First-principles data

## BaCu2S2 [I4/mmm], +2% uniaxial strain along [100], other dimensions held
DFT-PBEsol results
remark: without LO-TO splitting
top zone-centre optical mode: 294 cm⁻¹

## orthorhombic AgLaI4 [Pmc21], with the lattice vectors of NaLaI4
HSE06@PBE results
calculated E_gap: 2.9 eV

## cubic diamond (carbon), +4.5% uniaxial deformation along [001], cell otherwise fixed
non-SCC DFTB (tight binding) results
calculated minimum vertical band gap: 6.866 eV
experimental value: unstrained C (diamond, Fd-3m): smallest direct gap = 7.3 eV

## CuAu-type InGaP2
DFT (r2SCAN) results
lowest ω_opt(Γ) (< 0 if imaginary): 82.20 cm⁻¹

## orthorhombic AuAg7 [Pmm2]
EAM (force field) results
Hill shear modulus: 31.44 GPa
isotropic Young's modulus in the Voigt–Reuss–Hill (VRH) scheme: 85.87 GPa

## rhombohedral In8TeSSe6 [R3m], (0001) in-plane biaxial strain of -1%
PBEsol+D3(BJ) results
calculated minimum vertical band gap: 0.457 eV

## monoclinic PtNi4 [C2/m], FM spin arrangement
DFT-PBEsol results
a: 8.344 Å
length of lattice vector b: 2.586 Å
c: 6.163 Å
crystal density: 12.46 g/cc
mean nearest-neighbour distance: 2.455 Å
β angle of the conventional unit cell: 120.5 degrees

## orthorhombic VWSi4 [Amm2]
DFT-PBE results
V/N: 14 Å3/atom